Simulation summary

According to transition-state theory on optB88-vdW//r2SCAN+rVV10, bis(tert-butylimido)bis(dimethylamido)molybdenum adsorbed on a full inhibitor layer of pyridine (bound by pyridine → C5H4N* + ½ H2; 4.6 per nm²) on Mo (110), bare (slab cell with a surface area of 1.54 nm²) (remark: not checked against measurements; with estimated vibrations) has a log10(k_des/s⁻¹) for molecular desorption at 150 °C of 9.3, a log10(k_des/s⁻¹) for molecular desorption at 250 °C of 11.3 and a log10(k_des/s⁻¹) for molecular desorption at 350 °C of 12.7.

At the transition-state theory on rev-vdW-DF2//r2SCAN+rVV10 level, RuO4 adsorbed on α-cristobalite SiO2(101) with 4.9 single silanols per nm² (1.63 nm² cell) (remark: not checked against measurements) shows a log10(k_des/s⁻¹) for molecular desorption at 150 °C of 12.5.

According to transition-state theory on optB88-vdW//r2SCAN+rVV10, (2,4-dimethylpentadienyl)(ethylcyclopentadienyl)ruthenium adsorbed on a full inhibitor layer of (dimethylamino)trimethylsilane (bound by SiMe3(NMe2) → SiC5H14N* + ½ H2; 1.9 per nm²) on Ru (0001), bare (slab cell with a surface area of 1.57 nm²) (remark: not checked against measurements; with estimated vibrations) has a log10(k_des/s⁻¹) for molecular desorption at 150 °C of 10.2, a log10(k_des/s⁻¹) for molecular desorption at 250 °C of 11.9 and a log10(k_des/s⁻¹) for molecular desorption at 350 °C of 13.0.

According to transition-state theory on optB88-vdW//r2SCAN+rVV10, tetrakis(ethylmethylamido)hafnium adsorbed on a full inhibitor layer of butanal (bound by butanal → C4H7O* + ½ H2; 4.0 per nm²) on W (110), bare (slab cell with a surface area of 1.48 nm²) (remark: not checked against measurements; with estimated vibrations) has a log10(k_des/s⁻¹) for molecular desorption at 150 °C of 10.8 and a log10(k_des/s⁻¹) for molecular desorption at 250 °C of 12.6.

According to transition-state theory on rev-vdW-DF2//r2SCAN+rVV10, tetrakis(dimethylamido)hafnium adsorbed on a full inhibitor layer of butanethiol (bound by BuSH + OH* → C4H9S* + H2O; 5.2 per nm²) on amorphous InGaZnO₄ surface with an OH density of 6.9 nm⁻² (slab cell with a surface area of 1.16 nm²) (remark: not checked against measurements; one patch of a glass that a learned potential made; the slab has a lower form; with estimated vibrations) has a log10(k_des/s⁻¹) for molecular desorption at 150 °C of 12.5.

According to transition-state theory on HSE06-D3(BJ)//r2SCAN+rVV10, tricarbonyl(trimethylenemethane)ruthenium adsorbed on a full inhibitor layer of butylphosphonic acid (bound by BuPO3H2 + H* → PC4H10O3* + H2; 5.1 per nm²) on H/Si(100)-(2×1) at one H per dimer atom (slab cell with a surface area of 1.18 nm²) (remark: not checked against measurements; with estimated vibrations) has a log10(k_des/s⁻¹) for molecular desorption at 150 °C of 12.5.

According to transition-state theory on optB88-vdW//r2SCAN+rVV10, HfCl4 adsorbed on a full inhibitor layer of 3-hexyne (bound by hexyne → C6H9* + ½ H2; 3.4 per nm²) on Co (0001), bare (slab cell with a surface area of 1.47 nm²) (remark: not checked against measurements; with estimated vibrations) has a log10(k_des/s⁻¹) for molecular desorption at 150 °C of 11.4, a log10(k_des/s⁻¹) for molecular desorption at 250 °C of 12.4 and a log10(k_des/s⁻¹) for molecular desorption at 350 °C of 13.1.

At the transition-state theory on ωB97M-V//r2SCAN+rVV10 level, HfCl4 adsorbed on a full inhibitor layer of (dimethylamino)trimethylsilane (bound by SiMe3(NMe2) + H* → SiC3H9* + C2H7N; 2.7 per nm²) on amorphous WO₃ with 4.1 OH/nm² (model of the native oxide on W) (slab cell with a surface area of 1.46 nm²) (remark: not checked against measurements; one patch of a glass that a learned potential made; with estimated vibrations) shows a log10(k_des/s⁻¹) for molecular desorption at 150 °C of 12.1 and a log10(k_des/s⁻¹) for molecular desorption at 250 °C of 13.0.

At the transition-state theory on optB88-vdW//r2SCAN+rVV10 level, MoO2Cl2 adsorbed on a full inhibitor layer of hexanethiol (bound by HexSH + OH* → C6H13S* + H2O; 4.5 per nm²), less one molecule per cell, on amorphous Al₂O₃ surface with an OH density of 7.2 nm⁻² (slab cell with a surface area of 1.11 nm²) (remark: not checked against measurements; one patch of a glass that a learned potential made; the slab has a lower form; with estimated vibrations) shows a log10(k_des/s⁻¹) for molecular desorption at 250 °C of 11.6 and a log10(k_des/s⁻¹) for molecular desorption at 400 °C of 12.7.

According to transition-state theory on rev-vdW-DF2//r2SCAN+rVV10, an inhibitor layer of aniline (bound by aniline → aniline*) on Ir (111), bare (surface cell area 1.59 nm², 0.6 molecules nm⁻²) (remark: r2SCAN+rVV10 missed its lab check on layers' densities and losses) has a log10(k_des/s⁻¹) for molecular desorption at 150 °C of -8.7, a log10(k_des/s⁻¹) for molecular desorption at 250 °C of -3.1, a log10(k_des/s⁻¹) for molecular desorption at 350 °C of 0.7 and a log10(k_des/s⁻¹) for molecular desorption at 450 °C of 3.4.

According to transition-state theory on optB88-vdW//r2SCAN+rVV10, MoO2Cl2 adsorbed on a full inhibitor layer of ethanol (bound by EtOH → C2H5O* + H*; 5.1 per nm²) on clean C54-TiSi₂(001) (slab cell with a surface area of 1.57 nm²) (remark: not checked against measurements; it binds more strongly between the inhibitors; rates may be too high at low temperature; the slab has a lower form; with estimated vibrations) has a log10(k_des/s⁻¹) for molecular desorption at 250 °C of 11.3, a log10(k_des/s⁻¹) for molecular desorption at 400 °C of 12.5 and a log10(k_des/s⁻¹) for molecular desorption at 550 °C of 13.2.

At the transition-state theory on r2SCAN+rVV10 level, tetrakis(dimethylamido)zirconium adsorbed on a full inhibitor layer of aniline (bound by aniline → C6H6N* + ½ H2; 4.5 per nm²) on clean (100) surface of TiN (slab cell with a surface area of 1.78 nm²) (remark: not checked against measurements; its electronic state is in doubt; with estimated vibrations) shows a log10(k_des/s⁻¹) for molecular desorption at 150 °C of 12.1.

According to transition-state theory on ωB97M-V//r2SCAN+rVV10, H2 adsorbed on hydroxylated monoclinic ZrO2(-111), with 4.5 bridging OH per nm², carrying the product of O-H* + MoO2Cl2 → O-MoO2Cl* + HCl (slab cell with a surface area of 1.33 nm²) (remark: not checked against measurements; the precursor's own reaction is doubtful) has a log10(k_des/s⁻¹) for molecular desorption at 150 °C of 12.7, a log10(k_des/s⁻¹) for molecular desorption at 250 °C of 12.9 and a log10(k_des/s⁻¹) for molecular desorption at 350 °C of 13.1.

According to transition-state theory on optB88-vdW//r2SCAN+rVV10, an inhibitor layer of aniline (bound by aniline → aniline*) on bare Pt(111) (1.67 nm² cell, 0.6 molecules per nm²) (remark: r2SCAN+rVV10 missed its lab check on layers' densities and losses) has a log10(k_des/s⁻¹) for molecular desorption at 150 °C of -5.8, a log10(k_des/s⁻¹) for molecular desorption at 250 °C of -0.9, a log10(k_des/s⁻¹) for molecular desorption at 350 °C of 2.4 and a log10(k_des/s⁻¹) for molecular desorption at 450 °C of 4.7.

At the transition-state theory on r2SCAN+rVV10 level, methoxo(methyl)bis(methylcyclopentadienyl)hafnium adsorbed on a full inhibitor layer of bis(dimethylamino)dimethylsilane (bound by SiMe2(NMe2)2 + H* → SiC4H12N* + C2H7N; 1.7 per nm²) on amorphous HfO₂ surface with an OH density of 6.7 nm⁻² (slab cell with a surface area of 1.19 nm²) (remark: not checked against measurements; one patch of a glass that a learned potential made; with estimated vibrations) shows a log10(k_des/s⁻¹) for molecular desorption at 150 °C of 11.7.

At the transition-state theory on ωB97M-V//r2SCAN+rVV10 level, tricarbonyl(1,3-cyclohexadiene)ruthenium adsorbed on a full inhibitor layer of acetylacetone (enol) (bound by Hacac + NH2* → C5H7O2* + NH3; 3.4 per nm²) on a-Si₃N₄ with an areal density of 4.3 per nm² for NH₂ and 4.3 per nm² for NH (slab cell with a surface area of 1.16 nm²) (remark: not checked against measurements; one patch of a glass that a learned potential made; the slab has a lower form; with estimated vibrations) shows a log10(k_des/s⁻¹) for molecular desorption at 150 °C of 11.4 and a log10(k_des/s⁻¹) for molecular desorption at 250 °C of 12.7.

According to transition-state theory on r2SCAN+rVV10, tetrakis(dimethylamido)hafnium adsorbed on a full inhibitor layer of HCOOH (bound by HCOOH → CHO2* + ½ H2; 6.7 per nm²) on bare Cu(111) (1.48 nm² cell) (remark: not checked against measurements; with estimated vibrations) has a log10(k_des/s⁻¹) for molecular desorption at 150 °C of 12.9.

At the transition-state theory on HSE06-D3(BJ)//r2SCAN+rVV10 level, tricarbonyl(trimethylenemethane)ruthenium adsorbed on a full inhibitor layer of aniline (bound by aniline + OH* → C6H6N* + H2O; 3.9 per nm²) on amorphous Ta2O5 with 4.7 OH per nm² (1.27 nm² cell) (remark: not checked against measurements; one patch of a glass that a learned potential made; the slab has a lower form; with estimated vibrations) shows a log10(k_des/s⁻¹) for molecular desorption at 150 °C of 12.2.